r2SCAN + spin-orbit coupling run on Pd-Pb-Bi compound Pd2PbBi (Cm), r2SCAN cell and atomic positions, with b > a > c finished: mean Fermi velocity = 5.93 ×10⁵ m/s
r2SCAN + spin-orbit coupling run on BaRu2P2 (I4/mmm), r2SCAN structure finished: mean Fermi velocity = 5.31 ×10⁵ m/s
DFT (PBEsol) run on strontium nickel boride (SrNi12B6) (R-3m), r2SCAN-relaxed structure finished: mean Fermi velocity = 2.96 ×10⁵ m/s
LAK run on YCo2Si2 (I4/mmm), r2SCAN structure finished: mean Fermi velocity = 5.72 ×10⁵ m/s
DFT (PBEsol) run on MgCu2-type SrAl2, r2SCAN-relaxed structure finished: mean Fermi velocity = 7.15 ×10⁵ m/s
r2SCAN + spin-orbit coupling run on RhSn2 (I4/mcm), r2SCAN structure finished: mean Fermi velocity = 7.69 ×10⁵ m/s
r2SCAN meta-GGA run on PbNb3S6 (P63/mcm), r2SCAN structure finished: mean Fermi velocity = 3.67 ×10⁵ m/s
r2SCAN meta-GGA run on Zr-Cu-Zn compound Zr3Cu2Zn (Fd-3m), r2SCAN-relaxed structure finished: mean Fermi velocity = 2.05 ×10⁵ m/s